{"compound": "TS2 structure on the Ga–As cleavage pathway of GaCl₂(H₂O)-AsH₂ (a molecular model of GaAs) reacting with HBr in water", "system": "3 further explicit waters, etchant at 1 mol/L, its parts already together, a path on which the metal first binds the new group; at this point: H transfer", "method": "B3LYP-D4/C-PCM", "Ga-As bond distance (bond to the leaving group) [angstrom]": 2.439, "imaginary frequency magnitude [1/cm]": 808}